Task: estimate the optB88-vdW result for Y2La3Mg in P4/mmm (+0.75% uniaxial strain along [110]).
Answer: density of states within about 0.2 eV of the Fermi level 1.459 states/eV per atom, energy relative to the unstrained cell 0.183 meV/atom and uniaxial stress, positive in tension 0.229 GPa

Q: What does PBEsol give for CdLiSBr in P3m1 (remark: doubtful)?
A: The hole mass (harmonic mean over directions) is 0.424 m_e.

Task: estimate the PBEsol result for NiIr2La2 in Immm (+1.5% biaxial strain in the (001) plane).
Answer: density of states within about 0.2 eV of the Fermi level 0.504 states/eV per atom, energy relative to the unstrained cell 6.489 meV/atom and mean in-plane stress, positive in tension 3.319 GPa

Q: What does HSE06 give for Al3Ru2Ta in P4mm?
A: The density of states within about 0.2 eV of the Fermi level is 0.254 states/eV per atom.

Task: estimate the r²SCAN result for Hg2Ga2O5 in R3m (remark: without LO-TO splitting).
Answer: highest zone-center phonon frequency 610 cm-1

Q: What does AM05 give for Rb2CdF2Cl2 in I4/mmm (at 4.5 GPa)?
A: The volume is 21.4 Å³/atom.

Q: What does HSE06 give for Mo4TaSc in F-43m?
A: The density of states within about 0.2 eV of the Fermi level is 0.337 states/eV per atom, the shear modulus (Hill average) is 79.92 GPa, the Young's modulus (Hill average) is 213.6 GPa, the elastic constant C11 is 305.6 GPa, the elastic constant C12 is 174.2 GPa and the elastic constant C44 is 91.08 GPa.

Task: estimate the HSE06 result for Ga4BSb5 in I-4.
Answer: theoretical band gap 1.09 eV